Computed values

We ran r2SCAN meta-GGA on I trapped at a vacancy of Ta in TaN (space group P-62m) (the lowest of the inequivalent Ta sites, I next to 3 N and 1 Ta) and found that its shortest I-N distance is 2.25 Å, its shortest I-Ta distance is 2.68 Å and its distance of I from the nearest ideal Ta site (a vacated one) is 0.31 Å.